First-principles data

## triclinic GaPb2CsF8 (space group P-1)
r2SCAN meta-GGA results
r2SCAN gap without the coupling: 4.88 eV